At the DFT-r2SCAN level, a tetragonal Yb$_2$MgSi$_2$(201) slab [P4/mbm] (outermost layer Si, subsurface Yb) shows an outer atoms move out from slab middle (Si) of -0.04 Å.